First-principles data

[r2SCAN+rVV10+SOC] NbTiMo4 (space group Cmmm): V/N = 15.9 A^3/atom
[revTPSS] monoclinic Mo3S5Te (space group Cm) (remark: doubtful: it includes the strain energy of another functional's geometry): ΔHf = -0.79 eV atom⁻¹
[DFT (r2SCAN)] rhombohedral KBrF6 (space group R-3): softest optical mode frequency at q = 0 (negative if unstable) = 73.53 cm^-1, orientationally averaged electronic relative permittivity εr,∞ = 2.426, mean long-wavelength refractive index = 1.557, optical anisotropy Δn (ne − no) = 0.033
[DFT (LDA)] tetragonal Cs3AuI2 (space group I4/mmm): C13 = 2.24 GPa, C33 = 34.50 GPa, C44 = 1.93 GPa, Poisson's ratio from the Hill-averaged bulk and shear moduli = 0.323, longitudinal wave speed cL in a polycrystal = 2.028 km/s, transverse wave speed cT in a polycrystalline solid = 1.038 km/s
[r2SCAN+D3(BJ)-ATM] orthorhombic RbKBr2F2 (space group Cmcm): conduction-band effective mass = 1.22 mₑ
[PET-OMat-S (machine-learned potential)] orthorhombic Mn4Zn3GaGe4 (space group Amm2) (remark: without LO-TO splitting): highest phonon wavenumber at q = 0 (without LO–TO splitting) = 279 cm^-1
[DFT (r2SCAN)] rhombohedral NaIrTe2 (space group R3m): calculated VBM–CBM gap = 0.73 eV
[r2SCAN+rVV10] rhombohedral YLuAl2O6 (space group R-3): calculated lowest direct band-gap energy E_dir = 5.069 eV
[hybrid DFT (HSE06)] Zr2GaSb3 (space group P-4m2): softest optical mode frequency at q = 0 (negative if unstable) = 86.82 cm^-1
[MACE-MPA-0 (machine-learned potential)] monoclinic Au2AgNiIn2 (space group C2): ΔHf = -0.03 eV atom⁻¹
[DFT-PBEsol] tetragonal Be2GeSiAs4 (space group I-4): conduction-band effective mass = 0.30 mₑ
[DFT-PBEsol] rhombohedral BaRh2Si (space group R-3m): electron-phonon resistivity at 300 K = 27.3 uOhm cm
[PET-OMat-S (machine-learned potential)] rhombohedral Au3AgZn4 (space group R-3m), under +3.38% shear between [0001] and [11-20]: softest optical mode frequency at q = 0 (negative if unstable) = 30.16 cm^-1
[HISS] monoclinic PbSn5Se6 (space group C2/m), under +2.4% shear between [001] and [010]: E_strained − E_unstrained = 1.614 meV/atom, shearing stress (τ) = 0.808 GPa
[DFT-PBEsol] LiCaBO3 (space group P-1): shear modulus (VRH average) = 30.44 GPa, Young's modulus (Voigt–Reuss–Hill average) = 80.92 GPa, Poisson's ratio from the Hill-averaged bulk and shear moduli = 0.329, longitudinal wave speed cL in a polycrystal = 6.713 km/s, transverse wave speed cT in a polycrystalline solid = 3.387 km/s
[DFT-PBEsol] Ga5Al2P3Sb4 (space group R3m), at 3 GPa: softest optical mode frequency at q = 0 (negative if unstable) = 27.89 cm^-1